DFT results

MACE-MPA-0 (machine-learned potential) run on ScIn2AlN4 (Cmmm), at 3 GPa finished: atomic volume = 11.3 Å3/atom
revTPSS run on InScB2Sb4 (I-42m) finished: atomic volume = 23.9 Å3/atom